At the r2SCAN-D4/SMD//B3LYP-D4 level, the aqueous reaction in which water splits the P-O bond of PO(OH)$_2$-OPO(OH)$_2$ (a molecular model of phosphosilicate glass) (3 further explicit waters, in pure water, an alternative to the lowest path found, dissociative path) (remark: this method missed its lab check; rough, as a constrained structure stands in for a saddle) shows a Gibbs free energy barrier at 25 °C (largest rise from the reactants or any preceding minimum) of 118.8 kJ mol⁻¹.
At the ωB97M-V/C-PCM//B3LYP-D4 level, aqueous-phase scission of the silicon–oxygen bond in Si(OH)F$_2$-OSiH$_3$ (a molecular model for SiO$_2$) by H$_2$O$_2$ (whose oxygen–oxygen bond stays intact) (3 additional explicit water molecules, 1 M etchant, associative pathway, not the lowest path found) (remark: this method missed its lab check) shows a Gibbs free energy barrier at 25 °C (largest rise from the reactants or any preceding minimum) of 69.8 kJ mol⁻¹.